crystal, system, method, remark, result
"F2 adsorbed on TiN(111), with a full layer of O in the places of the next N, and H on one O in three", "coverage 1.08 per nm², reacted: split into 2 × F (on Ti), 1 F-F bond opened", rev-vdW-DF2, an idealized termination, shortest F_ads–Ti_surf bond distance 1.81 angstrom
CHF3(ads) on clean Ti(0001), "molecular adsorption, coverage 0.84 nm⁻²", vdW-DF2, -, shortest F_ads–Ti_surf bond distance 2.32 angstrom
ClF3 on chlorinated r-TiO2(110) with terminal and bridging Cl densities of 2.6 and 2.6 nm⁻², "molecular adsorption, coverage 0.87 nm⁻²", r2SCAN+rVV10, "at best metastable, as a reacted form is lower in r2SCAN+rVV10", shortest F_ads–Ti_surf bond distance 1.97 angstrom; maximum change in Cl–F bond length upon adsorption 0.301 angstrom